Calculated properties

At the LAK on r2SCAN geometries level, Si3Ge (P-4m2) with As on 4.17% of the Si sites (1.5×10²¹ cm⁻³) (ordered alloy, periodic array of neutral dopants, site beside 2 Si and 2 Ge, at the undoped r2SCAN lattice, site symmetry mm2, no spin-orbit coupling) (remark: the same calculation in HSE06 missed its lab check; another form is close in energy, and other methods may prefer it; the sampled k-points may miss some valleys) shows a Fermi level above the valence band edge of 1.395 eV, an optical effective mass of the electrons of 0.494 m_e and a unscreened plasma energy of 2.05 eV.